Calculated properties

tetragonal Zr4AuIn3 (space group P4/mmm, #123)
functional: GGA-PBEsol
remark: without LO-TO splitting
highest-frequency Γ mode without LO–TO splitting: 194 cm-1

orthorhombic In3AlP3Sb (space group Pmm2, #25)
functional: r2SCAN0
V/N: 26.0 Å^3/atom

tetragonal Sr3PtO4 (space group I4/mmm, #139)
functional: SOGGA11
E_form: -1.62 eV/atom

tetragonal Au5InP (space group P4/mmm, #123)
functional: PET-OMat-S (machine-learned potential)
minimum optical phonon frequency ω_min at the Γ point (imaginary modes negative): 20.41 cm-1

rhombohedral LiSiNO (space group R3m, #160)
functional: HSE06+BSE
binding energy of the first direct exciton: 0.790 eV
energy of the first bright exciton: 5.521 eV
index of refraction at 589 nm (excitons included): 1.926

bilayer nickelate La326
functional: GGA-PBEsol
E_form: -2.57 eV/atom

cubic Ra2ZrTiO6 (space group Fm-3m, #225)
functional: PBEsol+U
average high-frequency dielectric constant: 5.540
mean long-wavelength refractive index: 2.354
signed birefringence (nε − nω): 0.000

tetragonal IrIn6 (space group P4/mmm, #123)
functional: mBEEF
remark: doubtful: it includes the strain energy of another functional's geometry
E_form: -0.06 eV/atom

trigonal InGaSeTe (space group P3m1, #156), -0.5% (0001) biaxial strain
functional: HSE06+D3
calculated band gap: 0.95 eV

rock-salt cadmium sulfide, -0.5% (110) biaxial strain
functional: HISS
calculated band gap: 1.66 eV
expt.: unstrained CdS (wurtzite, zincblende): band gap 2.42 eV (300 K, direct)

trigonal Cu2In2Sb (space group P-3m1, #164)
functional: r²SCAN
DOS within ~0.2 eV of EF: 0.399 states/eV per atom

orthorhombic Sc2ZrS4 (space group Cmmm, #65)
functional: rVV10
E_form: -1.96 eV/atom

orthorhombic Ti3TaNi2 (space group Fmm2, #42)
functional: HSE
DOS within ~0.2 eV of EF: 0.766 states/eV per atom

NbN (space group I41md), +2.4% biaxial strain in the (001) plane
functional: GGA-PBEsol
remark: doubtful
average high-frequency dielectric constant: 28.72
mean long-wavelength refractive index: 5.359

trigonal bismuth oxysulfide (space group P-3m1, #164), -2% (0001) biaxial strain
functional: PBEsol on HSE06 bands + SOC
orientation-averaged electron mobility at 300 K: 83.73 cm²/(V s)
mean μe in the strained plane at 300 K: 79.28 cm²/(V s)
μn (300 K, normal to strain plane): 92.63 cm²/(V s)
μh (300 K, directional average): 20.01 cm²/(V s)
mean in-plane hole mobility at 300 K (plane of strain): 25.08 cm²/(V s)
component of the hole mobility tensor normal to the strained plane at 300 K: 9.860 cm²/(V s)

rhombohedral PbLaZnNbO6 (space group R3, #146)
functional: RS-DDH
calculated band gap: 4.60 eV